Simulation summary

With r2SCAN with HSE06 band edges, we obtain for TaIr on GaAs(110) (remark: this method failed its lab check) a Schottky barrier height for electrons of 0.56 eV and a Schottky barrier height for holes of 0.66 eV.